{"compound": "C₈H₈O₂", "space_group": "No. 14", "system": "missing carbon atom (v_C), 4e site (0.16, 0.02, 0.38), in equilibrium with the decomposition products of the host", "method": "r2SCAN+rVV10 with HSE06 band edges", "formation energy (charge +1, Fermi level at VBM) [eV]": 0.47, "formation energy (charge 0, Fermi level at VBM) [eV]": 0.66}
{"compound": "tantalum cobalt arsenide (Ta₄Co₅As₅)", "space_group": "No. 82", "system": "oxygen atom occupying an arsenic lattice site (O_As), growth environment most conducive to this defect, lattice site 2c (0, 0.5, 0.25)", "method": "r2SCAN with HSE06 band edges", "formation energy (charge +1, Fermi level at VBM) [eV]": 4.33, "formation energy (charge 0, Fermi level at VBM) [eV]": 5.11, "formation energy (charge -1, Fermi level at VBM) [eV]": 6.04, "formation energy (charge -2, Fermi level at VBM) [eV]": 7.78, "formation energy (charge -3, Fermi level at VBM) [eV]": 9.69}